r2SCAN + harmonic transition-state theory gives a Si dangling bond (backed by two O and one Si) near the interface of SiO2 on Si(110) (1.4 Å into the amorphous SiO2 from interface 1, total charge -1, reaction: Si-H + H in a bond of the channel → bare Si + H2) (remark: one path at one site in one model; the bonds that change differ from those named; the products have a lower arrangement; only H's modes are counted; no tunnelling; the same calculation in HSE06 missed its lab check) a H/D KIE for the reverse step at 125 °C of 3.6 and a H/D KIE for the reverse step at 400 °C of 2.5. PBEsol on HSE06 geometries predicts that a B–B defect pair (B_Si–B_Si) in alpha-quartz silicon dioxide (space group P3221, no. 154) (charge -1, spin 1/2, about C1 symmetry, nucleus: Si with 4 O at 1.59 to 1.63 Å, 3.42 Å from the atom with the most spin) (remark: the isotropic part lacks core polarization) has a ²⁹Si a_iso of 3.34 MHz and an anisotropic part b of the silicon-29 hyperfine interaction (where A∥ = a + 2b) of -0.54 MHz. B2GP-PLYP-D3(BJ)//ωB97X-D3(BJ) gives dissociative electron capture by gaseous GeHBr3 to give GeHBr2⁻ and atomic bromine (remark: not checked against measurements) a thermochemical threshold at 0 K of 0.21 eV. r²SCAN predicts that a Zn atom (bonded to 4 O; 3.46 Å from the defect) at an O vacancy holding two H (charge +2; as one H on metal and a hydroxyl; the missing O was bonded to 3 In; nearest metals In at 2.0 Å, In at 2.1 Å, In at 2.3 Å, Zn at 3.1 Å and In at 3.2 Å) in InGaZnO4 in the amorphous phase (remark: not checked against measurements; a learned potential made the glass; without the cell's charged background, about 0.2 eV higher per unit of positive charge; with the core hole its sign may differ) has a Zn 1s XPS binding energy shift (initial-state approximation) referenced to the mean of all Zn sites in the defect-free film of 0.40 eV and an initial-state ΔBE(Zn 1s) vs. the same atom without the defect of -0.08 eV. B2GP-PLYP-D3(BJ)//ωB97X-D3(BJ) gives the reaction IrOF3(g) → IrF3(g) + O(g) (remark: not checked against measurements) an energy required to break the bond at T = 0 K of 4.36 eV. optB88-vdW//rev-vdW-DF2 gives the reaction Ni(EtCp)* + H* → Ni* + EtCpH* on Ni/Si-terminated NiSi(111) (EtCpH: 1-ethylcyclopentadiene) (remark: this method puts whole depositions too far uphill) a Δ_rE for separately adsorbed species of 0.26 eV. DD-PBE0 on HSE06 geometries predicts that W on Hf's site in monoclinic HfO2 (space group P21/c) (charge -1, spin 3/2, about C1 symmetry, nucleus: Hf with 7 O at 2.02 to 2.26 Å, 3.35 Å from the atom with the most spin) has a net spin within the atom's Voronoi cell of 0.013 electrons. r2SCAN+rVV10 on r2SCAN geometries predicts that an extra Li atom in amorphous Ta3N5 (charge +1, mean over cells) (remark: not checked against measurements; a learned potential made the glass; a lower path may be missing) has an E_m (10 Å, from lowest-energy site) of 2.15 eV. r2SCAN with semicore states gives an O atom (bonded to 4 In at 2.12 to 2.40 Å) in non-crystalline In–Ga–Zn oxide with [In]:[Ga]:[Zn] = 4:1:1 (undefected host, quenched structure no. 3) (remark: such values missed their lab check; a learned potential made the glass) a ¹⁷O C_Q of 0.98 MHz. r2SCAN molecular dynamics predicts that a recoiling N atom in Si3N4 (β-Si3N4 structure, off the threefold axes, bonded to 3 Si, 182-atom cell at 0 K, kicked along [-0.5 1 -0.5 -0.02], 62° from pointing at a bonded neighbour, on a line that passes 0.0 Å from the N atom 4.8 Å ahead, one trajectory after a recoil of 29.7 eV) has a PKA displacement at t = 293.65 fs of 2.48 angstrom. ωB97M-V//ωB97X-D3(BJ) predicts that the reaction WFCl4(g) → WFCl3(g) + Cl(g) (remark: not checked against measurements) has an energy required to break the bond at T = 0 K of 2.96 eV. RPBE//r2SCAN+rVV10 gives the reaction Si(nPr)(OMe)3 → C6H15O3Si* + H* (by C-H scission; Si(nPr)(OMe)3 = trimethoxy(propyl)silane) on bare W(110) (1.13 nm² cell) (remark: r2SCAN+rVV10 missed its lab check on barriers; the adsorbed molecule has a nearly broken bond) an activation energy from the adsorbed state of 0.52 eV. scalar-relativistic MP2 gives the B + Si system (two neutral atoms in free space) (lowest-energy state found, classical scattering from the repulsive branch, as a function of c.m. collision energy) (remark: not checked against measurements; less sure, as one determinant describes the pair poorly) a momentum-transfer cross section at 100 eV of 1.72 Å², a momentum-transfer cross section at 300 eV of 0.833 Å², a momentum-transfer cross section at 1000 eV of 0.335 Å² and a momentum-transfer cross section at 3000 eV of 0.114 Å². r2SCAN+rVV10 predicts that the reaction [C2H5S]* + HfCp(NMe2)3 → NMe2* + [C2H5S]Hf(C5H5)(NMe2)2 (HfCp(NMe2)3 = (cyclopentadienyl)tris(dimethylamido)hafnium) at a full inhibitor layer of ethanethiol (bound by EtSH → C2H5S* + ½ H2; 6.1 per nm²) on clean Cu(111) (supercell area of 1.48 nm²) (remark: a surface atom is drawn up, over an unknown barrier; an inhibitor lifts off the surface, over an unknown barrier; an unconfirmed saddle) has a QTAIM charge of the reacting Cu atom at the transition state of 0.56 e, a QTAIM charge of the reacting S atom at the transition state of -0.60 e, a QTAIM charge of the reacting Hf atom at the transition state of 2.31 e and a QTAIM charge of the reacting N atom at the transition state of -1.15 e. HSE06 ΔSCF on r2SCAN+rVV10 geometries predicts that a Cl atom (bonded to Si of the surface) of reacted GeCl4 (split into Cl3Ge (on Ge) and Cl (on Si)) on Si0.5Ge0.5(100)-(2×1), with one H on each dimer atom (coverage 0.82 per nm²) (remark: not checked against measurements; one random arrangement of the alloy; other products may be lower) has a Cl 2p3/2 binding energy shift relative to Cl bonded to Ge in gas-phase GeCl4 of -2.75 eV. HSE06 on r2SCAN geometries gives a Zn atom (bonded to 4 O; 3.20 Å from the defect) at an O vacancy holding one H (charge +1; as H on metal; the missing O was bonded to 4 Zn; nearest metals Zn at 1.8 Å, Zn at 2.0 Å, Zn at 2.5 Å, Zn at 3.0 Å and Ga at 3.0 Å) in amorphous Ga-Zn oxide (Ga:Zn = 1:2) (remark: such values missed their lab check; a learned potential made the glass) a ⁶⁷Zn quadrupole coupling C_Q (eQV_zz/h) of 25.5 MHz.